compound & system & functional & remark & result \\
\hline
breakdown of MoO(OH)Cl$_2$ already adsorbed on molybdenum (111) into MoOCl$_2$* and OH* & - & RPBE//rev-vdW-DF2 & this method puts whole depositions too far uphill & surface reaction energy ΔE, each adsorbate in its own cell -0.36 eV \\
a-SiCN:H with 39 at.% H (modeled as Si$_{36}$N$_{22}$C$_{28}$H$_{54}$) & reaction Si-N + H2O → Si-OH + H-N of one molecule with one Si-N bond, arithmetic mean across 3 typical bonds & r²SCAN on r²SCAN+rVV10 geometries & the same calculation in r2SCAN+rVV10 missed its lab check on reaction energies; the glass is a bond-switching model; at some sites the attacked bond doesn't fully break & energy change on reaction, starting from the free gas and the gas-free glass (negative when favoured) 0.75 eV \\
Ti(NH)Br$_4$* → Ti(HBr)NBr$_3$* on N/Ti-terminated TiN(100) & - & r²SCAN+rVV10//rev-vdW-DF2 & this method puts whole depositions too far uphill & surface reaction energy ΔE, each adsorbate in its own cell 1.50 eV \\
SiH$_2$F$_2$(ads) → SiH$_2$F(ads) + F(ads) on tetragonal MoSi$_2$(110) (Mo/Si termination) & - & RPBE//rev-vdW-DF2 & not checked against measurements & surface reaction energy ΔE, each adsorbate in its own cell 0.38 eV \\
the reaction Ni(dmap)* → Ni* + dmap* on Ni/Si-terminated NiSi(111) & dmap: 1-dimethylamino-2-propoxide & optB88-vdW//rev-vdW-DF2 & this method puts whole depositions too far uphill & surface reaction energy ΔE, each adsorbate in its own cell 0.33 eV \\
surface reaction MoF(ads) → Mo(ads) + F(ads) on Si-terminated Mo$_3$Si(110) & - & RPBE//rev-vdW-DF2 & this method puts whole depositions too far uphill & surface reaction energy ΔE, each adsorbate in its own cell 0.49 eV \\
surface reaction CH$_3$* + O* ⟶ CH$_2$* + OH* on the Ir(111) slab & - & rev-vdW-DF2 & not checked against measurements & surface reaction energy ΔE, each adsorbate in its own cell 0.17 eV \\
the reaction CH3C(O)CCHC(CCH)CH(CH)CH2* → CH3C(O)CCHC(CCH)CH(C)CH2* + H* on Ru(10-15) & - & RPBE//rev-vdW-DF2 & not checked against measurements & surface reaction energy ΔE, each adsorbate in its own cell -0.09 eV \\
clean Cu(111) & reaction WCl5 → WCl4* + Cl*, A = 0.88 nm² per cell & RPBE//r²SCAN+rVV10 & not checked against measurements & energy change of reaction from isolated reactants to adsorbed products -0.05 eV \\
δ-Ni$_2$Si(100) (axes b < a < c), Ni-terminated: cyclo[C(CH$_2$CH$_3$)(SiCl$_3$)CHCHCHCH]* → cyclo[C(CH$_2$CH$_3$)(SiCl$_2$)CHCHCHCH]* + Cl* & - & RPBE//rev-vdW-DF2 & not checked against measurements & surface reaction energy ΔE, each adsorbate in its own cell -0.88 eV \\
Ta(110) with its terrace covered by 3.3 Cl per nm² & etch step *TaO + *Cl → TaOCl(g) (the Ta is an adatom, and takes Cl from the terrace), surface area of 1.23 nm² per cell & r²SCAN+rVV10 & not checked against measurements & energy change of the surface reaction up to the adsorbed products, without desorption 0.31 eV; reaction energy with the product kept adsorbed in its lowest-energy geometry found -0.11 eV \\
CH$_3$CCH$_2$* dissociation into CH$_3$CCH* and H* on the Si-terminated C49-TiSi$_2$(021) surface (a < c < b) & - & rev-vdW-DF2 & not checked against measurements & surface reaction energy ΔE, each adsorbate in its own cell -0.04 eV \\